crystal	space group	theory	remark	bulk over shear modulus	longitudinal sound speed [km/s]	transverse sound speed [km/s]	mean sound speed [km/s]	Debye temperature [K]	minimum lattice thermal conductivity [W/(m K)]	experiment
chalcopyrite ZnGeP2	I-42d	r2SCAN meta-GGA	-	1.52	6.16	3.64	4.04	443	1.0	Debye temperature 428 K (tetragonal, single crystal)
Hf4Rh3Cu	#139	r2SCAN meta-GGA	metallic, and in good metals electrons carry most of the heat	3.68	4.07	1.82	2.05	237	0.64	-
Y8BTe4S3	#166	r2SCAN+rVV10	metallic, and in good metals electrons carry most of the heat	1.54	5.12	3.02	3.35	343	0.73	-
AgRh2F11	#140	r2SCAN meta-GGA	-	4.03	3.44	1.49	1.68	205	0.60	-
C12H14N4S2	P-1	r2SCAN+rVV10	-	2.23	3.63	1.93	2.15	298	0.90	-
Sc3CuSe	#63	r2SCAN meta-GGA	metallic, and in good metals electrons carry most of the heat	2.19	5.31	2.83	3.16	342	0.81	-
ScCrPt4Ga2	#123	r2SCAN meta-GGA	metallic, and in good metals electrons carry most of the heat	2.87	4.43	2.16	2.43	292	0.79	-
Y2Ru2Al	#15	r2SCAN meta-GGA	metallic, and in good metals electrons carry most of the heat	2.97	4.86	2.34	2.63	288	0.71	-
Zr4SiTe5	#12	r2SCAN+rVV10	metallic, and in good metals electrons carry most of the heat	1.51	4.12	2.44	2.71	268	0.55	-
BiPt2O4	#88	r2SCAN meta-GGA	metallic, and in good metals electrons carry most of the heat	3.35	4.33	2.00	2.25	287	0.85	-
MnP4O11	#14	r2SCAN+U	-	1.39	5.21	3.15	3.49	432	1.1	-
HoZnIn	#194	r2SCAN meta-GGA	metallic, and in good metals electrons carry most of the heat	1.45	4.04	2.42	2.68	284	0.63	-